Simulation summary

Crystal	Case	Functional	Remark	Transition level above valence band of amorphous In3GaZn2O8 (+1/0) [eV]
an O vacancy with added S near the interface of amorphous Al2O3 on amorphous In3GaZn2O8	0.4 Å into the amorphous In3GaZn2O8 from interface 1	r2SCAN	one site in one model; a metastable level in HSE06; the glass itself may hold the carrier; the same calculation in HSE06 missed its lab check	0.49